Within r2SCAN-D4/SMD//B3LYP-D4, neutral hydrolysis in water of the Si–C linkage in Si(OH)3–CF3 (cluster model of a low-k film as made or after plasma exposure) (neat H₂O, associative path, 3 added explicit H₂O) (remark: this method missed its lab check; the change with temperature is unreliable) is found to have a log10(k_Eyring/s⁻¹) per bond at 80 °C in pure water of -1.7 and a log10(k_Eyring/s⁻¹) per bond at 160 °C in pure water of -0.7.